Compound  Symmetry  Theory  Energy of formation [eV/atom]
iron aluminum silicide Fe<sub>7</sub>Al<sub>2</sub>Si<sub>4</sub>  P6/mmm  r²SCAN  -0.17